According to PBE+D3(BJ), ordered Ga₀.₅Al₀.₅As (space group Cm) (P1 ordered phase) (remark: doubtful: it includes the strain energy of another functional's geometry) has a formation energy of -0.35 eV/atom. According to r²SCAN+rVV10, HfMoSe₅ (space group I4mm) (remark: doubtful: it includes the strain energy of another functional's geometry) has a formation energy of -0.26 eV/atom.